QSGW with the vertex run on AgCuCdSiTe4 (I-4) finished: minimum vertical gap Eg,dir at the vertex-corrected QSGW level = 1.30 eV